First-principles data

pseudomorphic In0.5Al0.5As/In0.5Ga0.5As(001), mean line of the regular In atoms inside the In0.5Al0.5As in a stack; HSE06 ΔSCF (remark: one small model of the interface; the alloy is an ordered stand-in; includes this model's interface dipole); difference of the In 3d binding energy from that of gaseous InCl3 (the solid's counted from the valence band maximum of In0.5Ga0.5As, and the gas's from the vacuum level) -9.43 eV